According to r2SCAN, the (110) surface of Ba4GeBr4 (space group C2/m) (13.5 Å film) has an ionization potential of 2.82 eV. At the r2SCAN+rVV10 level, a two-dimensional structure of WMoS3Se (space group Pm) (1-layer-thick film) (remark: doubtful) shows an ionization potential of 6.06 eV. At the HSE06 level, the (11-20) surface plane of Al4P2AsSb (space group P3m1) (10.0 Å thick film) shows an ionization potential of 5.37 eV. At the SG4 level, the (100) surface plane of Ba2HgSbBi (space group Cmc2_1) (4.9 Å thick film) shows an ionization potential of 2.57 eV. At the r2SCAN level, the (101) surface plane of KGaPo2 (space group I4/mcm) (8.2 Å thick film) shows an ionization potential of 4.66 eV. At the TM level, a two-dimensional structure of Bi4Sb2S2Te7 (remark: doubtful) shows an ionization potential of 5.34 eV. According to GAM, the (110) surface of Ag2SnTe3 (space group Cmc21) (20.2 Å film) has an ionization potential of 4.86 eV. According to MVS, a two-dimensional structure of AsP3 (space group Cm) (3-layer slab) (remark: doubtful) has an ionization potential of 5.85 eV. According to r2SCAN+rVV10, the (010) surface plane of AgSnInSe3 (space group Cmcm) (13.4 Å thick film) has an ionization potential of 5.15 eV. According to PBEsol+SOC, the (111) surface plane of ThS2 (thorium disulfide) (space group Fm-3m) (11.4 Å thick film) has an ionization potential of 6.16 eV. At the TM level, the (001) surface plane of Cs2ZrCl4Br2 (space group C2/m) (12.2 Å thick film) shows an ionization potential of 6.52 eV. According to PBEsol, the (10-10) surface of AgAlO2 (space group P63/mmc) (12.5 Å film) has an ionization potential of 5.26 eV. At the HLE17 level, the (11-20) surface plane of CsKCd2P2 (space group P-3m1) (6.6 Å thick film) shows an ionization potential of 4.41 eV. At the HSE06 level, the (010) surface plane of CdZnO2 (space group Pna2_1) (13.7 Å thick film) shows an ionization potential of 6.60 eV. According to r2SCAN+rVV10, the (100) surface plane of Na2SrCoO4 (space group I-4) (5.7 Å thick film) has an ionization potential of 5.06 eV. According to HISS, a sheet of Ge2ZrF8 (space group C2/m) (2 layers) has an ionization potential of 8.25 eV. According to r2SCAN, the (001) surface plane of TbAgTe2 (space group P-42_1m) (9.4 Å thick film) (remark: not the ground state) has an ionization potential of 5.42 eV. At the HSEsol level, the (010) surface of Ag3BrI2 (space group Imm2) (13.5 Å film) shows an ionization potential of 6.70 eV. At the HISS+SOC level, a two-dimensional structure of Mo2STe3 (space group C2/m) (1-layer-thick film) (remark: doubtful) shows an ionization potential of 5.58 eV. According to r2SCAN, the (010) surface plane of LiC2HO2 (space group P-1) (4.7 Å thick film) has an ionization potential of 6.46 eV. At the PBEsol level, the (100) surface of Cd2SnGeP4 (space group I-4) (5.8 Å film) shows an ionization potential of 4.86 eV. At the PBEsol level, the (010) surface plane of AgCdAlTe3 (space group Cm) (4.4 Å thick film) shows an ionization potential of 5.22 eV. At the HSE06 level, the (001) surface plane of Y6NiBr10 (space group P-1) (8.3 Å thick film) shows an ionization potential of 4.24 eV. At the r2SCAN level, the (100) surface plane of Ga4NPAs2 (space group I-42m) (13.3 Å thick film) shows an ionization potential of 4.75 eV.